r²SCAN-L predicts that low cristobalite (silicon(IV) oxide) (+2% uniaxial strain along [001]) has a strain energy E<sub>s</sub> of -0.144 meV per atom and a uniaxial tensile stress (negative in compression) of 0.963 GPa.
PBEsol predicts that η-AuSn<sub>4</sub> (space group Ccce) (-1.6% biaxial strain in the (010) plane) (remark: doubtful) has a strain energy E<sub>s</sub> of 2.840 meV per atom.